Calculations on a (010) film of TaW2Mo (about 11 Å thick (on the ordered crystal's own axes), with Ru for the outermost Mo) with DFT-PBEsol yield an average nearest-neighbor distance of 2.688 Å, a separation of the outermost nuclei along the surface normal of 9.010 Å and a dNN between a substituted site and the rest of the film of 2.591 Å. With mBEEF, we obtain for the (101) surface of PdAg4Zn5 in P4/mmm (9.1 Å film) an average DOS within approximately ±0.2 eV of the Fermi level of 0.316 states/eV per atom. Calculations on a neutral carbon-on-nitrogen antisite (next to 4 Ta) in trigonal Ta₃NbC₂N₂ in P3m1 (32-atom supercell, referenced to the pure elements) with AM05 (remark: doubtful: it includes the strain energy of another functional's geometry) yield a formation energy E_f of 1.94 eV. With PET-MAD-S 1.6 (machine-learned potential), we obtain for a (010) slab of monoclinic FrCuAs in C2/m (t_film = 8.3 Å) an E_surf of 0.69 J/m². Calculations on orthorhombic LaYNiCu in Amm2 with DFT-HSE06 (remark: doubtful) yield an average vF of 3.850 10⁵ m/s. Calculations on orthorhombic CoPt₅ in Cmmm with DFT-HSE06 yield a net magnetization of 0.69 μ_B/atom. With AM05, we obtain for a neutral platinum vacancy in hexagonal Nb₂PtGa₃ in P6₃/mmc (36-atom supercell, referenced to the pure elements) (remark: doubtful: it includes the strain energy of another functional's geometry) a formation energy E_f of 2.28 eV. Calculations on a neutral scandium vacancy (site 3 of 3) in rhombohedral Sc₅N₄ in R-3m (nitrogen-rich, 36 atoms/cell) with DFT-HSE06 (remark: doubtful: it includes the strain energy of another functional's geometry) yield a formation energy E_f of 1.47 eV.